Calculated properties

optB88-vdW run on Ge2 Nb3(100) surface (No. 127), film 13.6 angstroms in thickness finished: density of states N(E) averaged over approximately EF ± 0.2 eV = 0.659 states/eV per atom